Computed values

Within RPBE+SOC, TaSbS5 (space group Amm2) (remark: doubtful) is found to have a density of states within about 0.2 eV of the Fermi level of 0.202 states/eV per atom. Within DFT (PBEsol), NiSi2 (space group Fm-3m) (-4.5% uniaxial strain along [001]) is found to have a density of states within about 0.2 eV of the Fermi level of 0.290 states/eV per atom, a mean Fermi velocity of 6.518 10⁵ m/s, an energy relative to the unstrained cell of 6.470 meV/atom and a uniaxial stress, positive in tension of -3.859 GPa. NbWCO (space group Pmma) (on the lattice of NbWCN) was studied in r2SCAN meta-GGA, where its density of states within about 0.2 eV of the Fermi level equals 0.451 states/eV per atom. InAg2 (space group Cm) (+2.4% (001) biaxial strain, out-of-plane dimension fixed) was studied in r2SCAN meta-GGA, where its density of states within about 0.2 eV of the Fermi level equals 0.238 states/eV per atom, its energy relative to the unstrained cell equals 11.71 meV/atom and its mean in-plane stress, positive in tension equals 3.777 GPa.